DFT results

Formula; System; Theory; Remark; O 1s binding energy shift in the initial-state approximation, relative to the O mean in the pristine film [eV]; Initial-state ΔBE(O 1s) vs. the same atom without the defect [eV]
amorphous InGaZnO4 of low density (5.53 g/cm³); "O atom (bonded to 3 Ga; 2.73 Å from the defect) at an O vacancy holding two H (charge +2; as one H on metal and a hydroxyl; the missing O was bonded to 1 In and 2 Ga; nearest metals Ga at 1.7 Å, In at 2.2 Å, Ga at 2.5 Å, Zn at 3.0 Å and Ga at 3.5 Å)"; r2SCAN; "not checked against measurements; a learned potential made the glass; without the cell's charged background, about 0.2 eV higher per unit of positive charge; with the core hole its sign may differ"; 0.81; 0.06